First-principles data

1. gaseous Li(dmae), name: (2-dimethylaminoethoxo)lithium: ωB97M-V//ωB97X-D3(BJ) O 2p component of the MO emptied upon vertical ionization 79 %, H 1s component of the MO emptied upon vertical ionization 15 %, root-mean-square radius of the orbital emptied on vertical ionisation 1.3 angstrom
2. gaseous GaCl2(OMe), name: dichloro(methoxo)gallium: ωB97M-V//ωB97X-D3(BJ) O 2p component of the MO emptied upon vertical ionization 71 %, H 1s component of the MO emptied upon vertical ionization 13 %, C 2p component of the MO emptied upon vertical ionization 7 %, Cl 3p component of the MO emptied upon vertical ionization 5 %, root-mean-square radius of the orbital emptied on vertical ionisation 1.5 angstrom